When P on N's site next to interstitial F in wurtzite GaN [P63mc] (charge +1, Cs symmetry, local vibrational mode: the 3rd highest of 4, an asymmetric Ga-P-Ga stretch, in a phonon gap) is calculated with r2SCAN meta-GGA, the fraction of the mode's kinetic energy localized on the defect's P atom is 0.73, the squared amplitude of the normalized mass-weighted eigenvector on a Ga atom 2.22 Å from the defect P is 0.12, the squared amplitude of the normalized mass-weighted eigenvector on a Ga atom 2.21 Å from the defect P is 0.11 and the angle of the mode eigenvector to the crystallographic c axis at the defect's phosphorus atom is 89 °.